DFT results

| Crystal | Case | Functional | Remark | Minimum segregation energy over all sites, relative to the most stable bulk Cu site (negative if bound) [eV] |
|---|---|---|---|---|
| Ta at the Σ5 (001) twist grain boundary in fcc Cu | 1.56 solute atoms per nm² | r²SCAN | this method missed its lab check | -0.49 |